{"compound": "Ba2CaZn", "space_group": "Cmm2, no. 35", "method": "DFT-r2SCAN", "density of states within about 0.4 eV of the Fermi energy [states/eV per atom]": 1.116, "Γ-point frequency of the computational cell's topmost phonon branch [cm⁻¹]": 144.1}
{"compound": "CoAuIn4", "space_group": "P4/mmm", "method": "PET-OMat-S (machine-learned potential)", "mean atomic volume [Å3/atom]": 22.2}
{"compound": "4H-carborundum", "method": "DFT-HSE06", "theoretical Eg (direct) [eV]": 4.414, "lab value": "SiC (cubic, F-43m): smallest direct gap = 6.0 eV (300 K)"}
{"compound": "InGa2PSb2", "space_group": "P3m1", "method": "PET-OMat-S (machine-learned potential)", "mean atomic volume [Å3/atom]": 29.0}